| crystal | space group | method | remark | energy of mixing from SnPt2SSe5 and SnPt2STe5 in the Cm structure [meV/atom] |
|---|---|---|---|---|
| SnPt2STe2Se3 | Cm | MS1 | doubtful: it includes the strain energy of another functional's geometry | -0.213 |